Calculated properties

| Crystal | Symmetry | Case | observed | Functional | Result |
|---|---|---|---|---|---|
| γ′-Fe4C | - | - | - | DFT-PBE | lattice parameter along the a axis 3.781 Å; mass density 7.232 g/cm^3; avg. NN distance rNN 2.047 Å; shortest center-to-vertex distance in the C coordination polyhedron 1.890 Å; distance from C to its farthest first-shell neighbor 1.890 Å |
| Al4 C2 Si1 | R3m | - | - | DFT-PBE | lattice parameter along the a axis 3.228 Å; unit cell dimension c 32.80 Å; mass density 2.693 g/cm^3; avg. NN distance rNN 2.138 Å |
| Ag5 Cd4 Mg1 | P4/mmm | -2% biaxial strain parallel to (110) | - | DFT-r2SCAN | lattice parameter along the a axis 3.384 Å; unit cell dimension c 15.83 Å; mass density 9.286 g/cm^3; avg. NN distance rNN 2.827 Å; shortest center-to-vertex distance in the Cd coordination polyhedron 2.838 Å; distance from Cd to its farthest first-shell neighbor 3.384 Å |
| F7 K3 Mn1 | P4/mbm | - | - | PBE+U | lattice parameter along the a axis 7.954 Å; unit cell dimension c 5.724 Å |
| Ca1 O4 S1 | F-43m | [111] axis strained uniaxially by +2% | unstrained Ca1 O4 S1 (orthorhombic, Cmcm): density = 2.96 g/cm³ (298 K) | DFT-PBE | lattice parameter along the a axis 8.535 Å; mass density 1.455 g/cm^3; avg. NN distance rNN 1.605 Å; shortest center-to-vertex distance in the O coordination polyhedron 1.483 Å; distance from O to its farthest first-shell neighbor 1.484 Å; average lateral strain -0.846 % |
| Mg1 O3 Si1 | R3c | [0001] axis strained uniaxially by -3% | unstrained Mg1 O3 Si1 (enstatite (orthorhombic), Pbca): density = 3.18 g/cm³ (synthetic) | DFT-PBE | lattice parameter along the a axis 4.904 Å; unit cell dimension c 12.19 Å; mass density 3.939 g/cm^3; avg. NN distance rNN 1.819 Å; shortest center-to-vertex distance in the Mg coordination polyhedron 2.013 Å; distance from Mg to its farthest first-shell neighbor 2.163 Å |
| HfZrTi2Mo2N6 | Pm | +1% biaxial strain in the (001) plane | - | DFT-r2SCAN | lattice parameter along the a axis 5.472 Å; lattice parameter b 3.099 Å; unit cell dimension c 7.581 Å; mass density 8.288 g/cm^3; avg. NN distance rNN 2.118 Å; shortest center-to-vertex distance in the Zr coordination polyhedron 2.178 Å |
| C1 Cr1 Nb1 Si1 | R3m | 3 GPa | - | DFT-PBEsol | lattice parameter along the a axis 2.952 Å; unit cell dimension c 19.10 Å; mass density 6.393 g/cm^3; avg. NN distance rNN 2.153 Å; shortest center-to-vertex distance in the Cr coordination polyhedron 1.938 Å; distance from Cr to its farthest first-shell neighbor 1.938 Å |